When Ir-193 Mossbauer data on CrIrO₄ (space group #13) is calculated with DFT-r2SCAN, the Ir Mössbauer isomer shift with respect to iridium metal is -0.60 mm/s.
When Ir-193 Mossbauer data on La₂Ir₂Si₂B (space group #12) is calculated with DFT-r2SCAN, the Ir Mössbauer isomer shift with respect to iridium metal is 0.81 mm/s.
When Ir-193 Mossbauer data on LaIrPdP₂ (space group #129) is calculated with DFT-r2SCAN, the Ir Mössbauer isomer shift with respect to iridium metal is 0.54 mm/s.
When Ir-193 Mossbauer data on Ni₂IrAu (space group #123) is calculated with DFT-r2SCAN, the Ir Mössbauer isomer shift with respect to iridium metal is 0.52 mm/s.
We ran DFT-r2SCAN on Ir-193 Mossbauer data on SrIrGa (space group #187) and found that its Ir Mössbauer isomer shift with respect to iridium metal is 1.29 mm/s.
We ran DFT-r2SCAN on Ir-193 Mossbauer data on V₂IrSi (space group #71) and found that its Ir Mössbauer isomer shift with respect to iridium metal is 0.49 mm/s.
We ran r2SCAN+rVV10 on Ir-193 Mossbauer data on IrIn₆Sb₂ (space group #189) and found that its Ir Mössbauer isomer shift with respect to iridium metal is -0.43 mm/s.
When Ir-193 Mossbauer data on Ni₂IrZnB (space group #123) is calculated with DFT-r2SCAN, the Ir Mössbauer isomer shift with respect to iridium metal is -0.50 mm/s.
We ran DFT-r2SCAN on Ir-193 Mossbauer data on Hf₂Ni₃IrSi₄ (space group #115) and found that its Ir Mössbauer isomer shift with respect to iridium metal is 0.48 mm/s.
When Ir-193 Mossbauer data on Ba₅Sr₃Ir₂ (space group #72) is calculated with DFT-r2SCAN, the Ir Mössbauer isomer shift with respect to iridium metal is 2.93 mm/s.
We ran DFT-r2SCAN on Ir-193 Mossbauer data on Nb₂IrAu (space group #123) and found that its Ir Mössbauer isomer shift with respect to iridium metal is 1.20 mm/s.
When Ir-193 Mossbauer data on Sc₂InIrO₈ (space group #65) is calculated with DFT-r2SCAN, the Ir Mössbauer isomer shift with respect to iridium metal is 1.45 mm/s.